When a neutral vacant calcium site (Va_Ca) in CaBe2Ge2 [P4/nmm] (supercell size: 30 atoms, reference: pure elements) is calculated with PET-OMat-S (machine-learned potential), the defect formation energy is 2.71 eV.

We ran r²SCAN on a neutral C interstitial in V5Si3 [P63/mcm] (32-atom cell) (remark: doubtful: a missing or small moment may come from starting with too little spin, or none) and found that its near-Fermi-level density of states (DOS, window half-width ≈ 0.4 eV) is 0.734 states/eV per atom.

When a neutral Ga vacancy (site 2 of 2) in YGa4AlN6 [Cm] (36-atom cell) is calculated with optB88-vdW, the calculated widest DOS gap near the Fermi level EF is 1.508 eV and the calculated highest occupied to lowest unoccupied eigenvalue gap is 0.517 eV.

When GaBAl6P8 [P1] is calculated with r²SCAN, the mean separation ⟨d⟩ between boron and its 4 closest neighbors is 2.076 Å.

We ran GGA-PBE on N substituting for S (site 3 of 3) in TaWS3Te [P3m1] (16.7% N) and found that its near-Fermi-level density of states (DOS, window half-width ≈ 0.4 eV) is 0.322 states/eV per atom.

We ran GGA-PBEsol on ZnCd4S4Se [Cm] and found that its formation energy from the elements is -0.63 eV atom⁻¹.

We ran vdW-DF2 on a neutral vacant niobium site (Va_Nb) in HfNbN2 [P-3m1] (supercell of 32 atoms) and found that its near-Fermi-level density of states (DOS, window half-width ≈ 0.4 eV) is 0.296 states/eV per atom.

When neutral antisite sulfur on the antimony sublattice (S_Sb) in K2Sb2ZrS6 [P-3] (supercell of 33 atoms) is calculated with HSE06@PBE (remark: doubtful), the calculated widest DOS gap near the Fermi level EF is 1.002 eV.

We ran HSE on the (110) chalcopyrite CuGaSe2 surface (t_film = 6.0 Å) and found that its EA is 4.43 eV. As measured, CuGaSe2 (I-42d) has an electron affinity of 4 eV.

When the (001) Si surface (14.9 Å thick hydrogen-passivated film) is calculated with GGA-PBEsol, the calculated direct band gap is 0.853 eV. As measured, bulk Si (Fd-3m) has a smallest direct gap of 3.4 eV (300 K).

We ran GGA-PBEsol on Zn2SSe [P3m1] and found that its atomic volume is 20.7 Å³ per atom.

When Si3Ge2Sn [P3m1] is calculated with SevenNet-l3i5 (machine-learned potential), the formation energy from the elements is 0.09 eV atom⁻¹.

We ran DFT-LDA on ordered K1.5Na0.5Se [P-4m2] and found that its atomic volume is 32.3 Å³ per atom.

We ran GGA-PBEsol on HfSnGeSiO8 [C2] and found that its average electron effective mass is 0.35 m0.

We ran GGA-PBEsol on CoNiB2 [C2/m] and found that its near-Fermi-level density of states (DOS, window half-width ≈ 0.2 eV) is 0.478 states/eV per atom.

We ran GGA-PBE on thortveitite-type Mg2As2O7 [C2/m] and found that its formation energy from the elements is -1.85 eV atom⁻¹.

We ran HSE on a sheet of BiNbS2Se2 [Pm] (1 layer) (remark: doubtful: the step to a band edge, which was taken from another method's bands, may not hold here) and found that its calculated band gap is 0.71 eV.

When Se substituting for Sb in GaSb [I-4m2] (under +3% of biaxial strain in the (001) plane, 1 in 16) is calculated with GGA-PBEsol (remark: doubtful), the energy of substitution is -0.04 eV.

When the (110) Mo surface (t_film = 13.4 Å) is calculated with r2SCAN+rVV10 (remark: doubtful: it includes the strain energy of another functional's geometry), the surface energy γ is 3.38 J m⁻². As measured, Mo (bcc, Im-3m) has a mean surface energy of 2.2 J/m².

We ran DFT-LDA on TaGa2Ag [Fmmm] (remark: doubtful: it includes the strain energy of another functional's geometry) and found that its energy relative to the composition-weighted average of TaGa3 and TaAg3 in their I4/mmm forms is 226.8 meV/atom.

We ran PET-MAD-S 1.6+D3(BJ) (machine-learned potential) on the (11-20) surface of YAlO3 [R-3c] (5.3 Å film) and found that its surface energy γ is 1.68 J m⁻².

When SnGeBi4Te8 [C2/m] is calculated with r2SCAN+rVV10, the atomic volume is 33.4 Å³ per atom.

When the (100) TiMo surface [Cmmm] (t_film = 7.8 Å) is calculated with r²SCAN, the near-Fermi-level density of states (DOS, window half-width ≈ 0.2 eV) is 1.166 states/eV per atom.

When an arsenic dopant on a selenium site (As_Se) (site 1 of 4) in W2MoReSe8 [Pmm2] (1/16 substitution) is calculated with r2SCAN+D3(BJ), the energy of substitution is 1.15 eV.

When the (311) Rh surface (t_film = 8.0 Å) is calculated with PET-OMAD-S (machine-learned potential), the surface energy γ is 2.67 J m⁻².

When an indium dopant on a gold site (In_Au) (site 3 of 3) in Au3Zn (R2) (x_In = 4.17%) is calculated with GGA-PBE, the near-Fermi-level density of states (DOS, window half-width ≈ 0.4 eV) is 0.261 states/eV per atom.

We ran r²SCAN on a neutral vacant oxygen site (Va_O) (site 4 of 4) in ordered Mg0.375Zn0.625O [Imm2] (supercell size: 32 atoms, reference: pure elements) and found that its defect formation energy is 4.63 eV.

When ordered Ta0.5Nb0.5P [Pmm2] is calculated with MACE-MPA-0 (machine-learned potential), the formation energy from the elements is -0.92 eV atom⁻¹.

We ran PET-OMat-S+D3(BJ) (machine-learned potential) on a two-dimensional crystal of ordered SnS1.5Se0.5 [Pm] (2 layers thick) and found that its cleavage energy Ecl is 0.33 J m⁻².

We ran SevenNet-l3i5 (machine-learned potential) on FeNi3B4 [Amm2] (remark: doubtful: it relaxed to a cell whose proportions differ from the given one's by over 8%) and found that its G_VRH is 76.44 GPa and its aggregate Young's modulus Y (VRH) is 208.7 GPa.

When the (010) surface of Nb2WMo3 [Cmm2] (6.8 Å film) is calculated with GGA-PBEsol, the surface energy γ is 3.04 J m⁻².

We ran PET-MAD-S 1.6 (machine-learned potential) on the (100) surface of BaIn4 [I4/mmm] (7.4 Å film) and found that its surface energy γ is 0.59 J m⁻².